Crystal, Symmetry, Method, g(EF) [per eV per atom]
cubic Fe7PtN2, Fm-3m, r²SCAN, 0.38
rhombohedral Sr2LaAl9, R-3m, r²SCAN, 0.44
orthorhombic KPdPu2Se4, Cmcm, r2SCAN+rVV10, 0.52
tetragonal Y2ScAu3, P4/mmm, r²SCAN, 0.56
Sc3Zr5, Cmmm, r²SCAN, 1.47
hexagonal V4GeC2S, P-6m2, r²SCAN, 0.67
hexagonal RhIrCu, P63mc, r²SCAN, 0.83
monoclinic SnTaO3, C2, r²SCAN, 0.009
tetragonal CaY5Ag4, P4/mmm, r²SCAN, 0.71
tetragonal ordered Pd7Ga0.5Al0.5, P4/mmm, r²SCAN, 0.98
tetragonal HfNi15Sn4, P4/mmm, r²SCAN, 0.44
rhombohedral Ba2Pd6ZnP, R-3m, r²SCAN, 0.74